Calculated properties

an O vacancy near the interface of Al2O3 on Si(001), 6.7 Å into the amorphous Al2O3 from interface 2, the lower (001) face of Si against Al2O3, at a site bonded to 3 Al by HSE06 hybrid DFT (remark: one site in one model; a lower structure may be missing; this method missed its lab check) -> Hubbard U of the defect level, U_eff, with q = +1 as the middle charge state 0.11 eV
interstitial Si near the interface of HfO2/SiO2 on Si(001), 2.5 Å into the amorphous HfO2 from interface 2, the first interface of SiO2 with HfO2, bonded to 1 Hf + 3 O at charge +2, bonded to 1 Hf + 3 O at charge 0 by TASK (remark: one site in one model; includes a wider rearrangement of the stack; not converged with the cell's size; the same calculation in HSE06 missed its lab check) -> Hubbard U of the defect level, U_eff, with q = +1 as the middle charge state -0.50 eV
interstitial Ga near the interface of amorphous Al2O3 on amorphous InGa3Zn2O8, 1.8 Å into the amorphous InGa3Zn2O8 from interface 1, bonded to 4 O at charge +3, bonded to 3 O + 1 Zn at charge +1 by HSE06 hybrid DFT (remark: one site in one model; includes a wider rearrangement of the stack; not converged with the cell's size; an unsure charge correction; its depth differs with its charge; this method missed its lab check) -> Hubbard U of the defect level, U_eff, with q = +2 as the middle charge state -1.18 eV
near-interfacial N_i defect in a SiO2/Si3N4 stack, 1.3 Å into the amorphous Si3N4 from interface 1, bonded to 1 N + 1 Si at charge +1, bonded to 1 N + 2 Si at charge -1 by HISS (remark: one site in one model; the same calculation in HSE06 missed its lab check) -> Hubbard U of the defect level, U_eff, with q = 0 as the middle charge state 2.19 eV